WSe2 (2H polytype, P63/mmc) containing 6.7×10²⁰ Br atoms per cm³ on 2.08% of its Se lattice sites, layered bulk crystal, periodic neutral dopants, pristine r2SCAN+rVV10 cell, no SOC | r2SCAN on r2SCAN+rVV10 geometries (remark: not checked against measurements; the sampled k-points may miss some valleys) | penetration of the Fermi level into the conduction band of the impurity-free host with as many electrons in a uniform positive background 0.160 eV
wurtzite CdSe (P63mc) with Ga on 2.78% of the Cd sites (4.9×10²⁰ cm⁻³), periodic array of neutral dopants, at the undoped r2SCAN+rVV10 lattice, no spin-orbit coupling | r2SCAN (remark: not checked against measurements) | E_F relative to the CB edge (undoped host, rigid bands, equal number of added electrons) 1.096 eV | DOS at the Fermi level in the rigid-band approximation (undoped host, same electron density) 1.1e+21 per eV per cm³
crystalline InGaZnO4 (R3m) at a substitutional Re doping level of 1.4×10²¹/cm³ (Zn-site fraction 11.1%), crystal with Ga and Zn in separate layers, ordered array of neutral dopants, lattice fixed at undoped r2SCAN, site symmetry 1, no SOC | LAK on r2SCAN geometries (remark: not checked against measurements; another form is close in energy, and other methods may prefer it) | E_F relative to the CB edge (undoped host, rigid bands, equal number of added electrons) 1.309 eV | DOS at the Fermi level in the rigid-band approximation (undoped host, same electron density) 2.1e+21 per eV per cm³
GaP (F-43m) at 6.25% Se occupancy of the P site (1.5×10²¹ Se atoms per cm³), non-SOC calculation, ordered array of neutral impurities, host at its undoped r2SCAN lattice constants | LAK on r2SCAN geometries (remark: not checked against measurements; the sampled k-points may miss some valleys) | electron Fermi energy referenced to the conduction band edge 0.319 eV
Cl-doped cubic ZnS (F-43m) with 6.25% of the S sites substituted (1.6×10²¹ cm⁻³), non-SOC calculation, ordered array of neutral impurities, host at its undoped r2SCAN lattice constants | LAK on r2SCAN geometries (remark: not checked against measurements; the sampled k-points may miss some valleys) | electron Fermi energy referenced to the conduction band edge 1.007 eV
In2O3 (Ia-3) with Mo on 1.56% of the In sites (4.8×10²⁰ cm⁻³), periodic array of neutral dopants, site beside 6 O, at the undoped r2SCAN lattice, site symmetry -3, no spin-orbit coupling | TASK on r2SCAN geometries (remark: not checked against measurements; another form is close in energy, and other methods may prefer it; dopant states pin the Fermi level, so the carrier count is an estimate) | electron Fermi energy referenced to the conduction band edge 0.167 eV
WSe2 (2H polytype, P63/mmc) containing 6.7×10²⁰ Cl atoms per cm³ on 2.08% of its Se lattice sites, layered bulk crystal, periodic neutral dopants, pristine r2SCAN+rVV10 cell, no SOC | HSE06 on r2SCAN+rVV10 geometries (remark: not checked against measurements; the sampled k-points may miss some valleys) | penetration of the Fermi level into the conduction band of the impurity-free host with as many electrons in a uniform positive background 0.174 eV
Zn2SnO4 (P4122) with F at 3.1×10²¹ cm⁻³ on 6.25% of O sites, ordered neutral dopant array, site next to 3 zinc and 1 tin atoms, undoped r2SCAN cell, site symmetry 1, no spin-orbit coupling | TASK on r2SCAN geometries (remark: not checked against measurements; another form is close in energy, and other methods may prefer it; the Fermi level is uncertain) | electron Fermi energy referenced to the conduction band edge 1.724 eV
fluorine-doped anatase TiO2 (I41/amd), 0.781% O-site substitution, 4.6×10²⁰ cm⁻³, non-SOC calculation, ordered array of neutral impurities, host at its undoped r2SCAN lattice constants | LAK on r2SCAN geometries (remark: not checked against measurements) | E_F relative to the CB edge (undoped host, rigid bands, equal number of added electrons) 0.206 eV | DOS at the Fermi level in the rigid-band approximation (undoped host, same electron density) 3.7e+21 per eV per cm³
crystalline InGaZnO4 (R3m) at a substitutional Y doping level of 1.4×10²¹/cm³ (Zn-site fraction 11.1%), Ga and Zn on separate crystal planes, periodically arranged neutral dopants, cell fixed to the undoped r2SCAN one, spin-orbit interaction omitted | TASK on r2SCAN geometries (remark: not checked against measurements) | electron Fermi energy referenced to the conduction band edge 1.234 eV
Br-doped ZnTe (F-43m, 5.6×10²⁰ cm⁻³, 3.12% of Te sites substituted), regular array of uncharged dopant atoms, r2SCAN+rVV10-optimized cell of the undoped host, spin-orbit effects omitted | TASK on r2SCAN geometries (remark: not checked against measurements) | E_F relative to the CB edge (undoped host, rigid bands, equal number of added electrons) 0.473 eV | DOS at the Fermi level in the rigid-band approximation (undoped host, same electron density) 3.8e+21 per eV per cm³
2H-MoSe2 (P63/mmc) with Br on 2.08% of the Se sites (6.7×10²⁰ cm⁻³), bulk layered crystal, periodic array of neutral dopants, at the undoped r2SCAN+rVV10 lattice, no spin-orbit coupling | r2SCAN on r2SCAN+rVV10 geometries (remark: not checked against measurements) | E_F relative to the CB edge (undoped host, rigid bands, equal number of added electrons) 0.132 eV | DOS at the Fermi level in the rigid-band approximation (undoped host, same electron density) 8.1e+21 per eV per cm³